Calculated properties

the study of adsorption in HSE06 (starting from r2SCAN's structures) gives the HfNbSn(001) surface (I4/mmm) an adsorption energy of H by HSE06 of 0.142 eV. the study of doping limits (r2SCAN+rVV10, against HSE06's band edges) predicts that wurtzite gallium mononitride has a p-type doping limit above the valence-band top of 0.03 eV and a n-type doping limit below the conduction-band bottom of -1.21 eV. r²SCAN predicts that CaBe₂Ge₂ (P4/nmm) has a density of 4.27 g/cm³, an energy above competing phases of 28 meV/atom, a cohesive energy of 3.80 eV/atom and a states at Fermi level of 0.14 per eV per atom. In the lab, CaBe2Ge2 (P4/nmm) shows a density of 4.21 g/cm³ (CaBe2Ge2 type, X-ray diffraction). r²SCAN predicts that CaCu5-type YCo₅ has a formation energy of -0.07 eV/atom. r2SCAN+rVV10 gives Na₂Mn₂S₃ (C2/c) a density of 2.89 g/cm³, an energy above competing phases of -22 meV/atom and a cohesive energy of 3.87 eV/atom. r²SCAN predicts that the Bi₃InO₆(130) surface (Cmc2₁) has a surface energy of 0.45 J/m2. r2SCAN+rVV10 predicts that the NiIrSb₆(11-1) surface (C2/m) (spin-paired calculation) has a surface energy of 0.96 J/m2. r²SCAN gives the point defect V_Y⁰ in Y₃MnNi₈ (R3m) (Y-rich conditions) a formation energy of 1.21 eV. HSE06 gives Na₂Al₂O(BO₃)₂ (P-31c) a calculated least direct gap of 6.14 eV. HSE06 predicts that ZrTi₂O₆ (P1) has a calculated least direct gap of 4.38 eV. r2SCAN+U with independent particles and HSE06's gap, at 589 nm predicts that La₂FeGaO₆ (P2₁/c) (gap: HSE06, wavelength: 589, thickness: 500) has a refractive index at 589 nm, if that lies below the direct gap of 2.20 and a birefringence at 589 nm, if that lies below the direct gap of 0.032. a search for surface states (r2SCAN) gives B3 beryllium telluride a calculated reach of empty surface states into the gap of 0.36 eV, a calculated reach of filled surface states into the gap of 0.00 eV and a calculated part of the gap that surface states fill of 0.36 eV.